Simulation summary

Formula & Symmetry & Case & Functional & Remark & Result \\
\hline
HfGe$_2$(1 0 0) slab & Cmcm & 7.6 Å film & DFT-PBEsol & - & near-Fermi-level density of states (DOS, window half-width ≈ 0.2 eV) 0.689 states/eV per atom \\
CrAl & - & (110)-oriented film, about 11 Å thick, with In for the outermost Al & DFT (r2SCAN) & doubtful & near-Fermi-level density of states (DOS, window half-width ≈ 0.2 eV) 0.544 states/eV per atom; spin polarization near E$_F$ 8.44 %; largest on-site spin moment 3.283 μ_B \\